Simulation summary

Compound & System & Functional & Remark & Isotropic ²⁷Al HFCC [MHz] & ²⁷Al anisotropic hyperfine constant b (A∥ = a + 2b) [MHz] \\
\hline
w-AlN & substitutional zinc on the aluminum site next to the aluminum vacancy ($\mathrm{Zn_{Al}}$–$\mathrm{V_{Al}}$), charge 0, spin 1, about Cs symmetry, nucleus: Al with 4 N at 1.87 to 1.88 Å, 3.82 Å from the atom with the most spin, mean of 2 alike & r2SCAN on HSE06 geometries & the ground state is unsure; may be spin-contaminated; the isotropic part lacks core polarization & -14.5 & 0.52 \\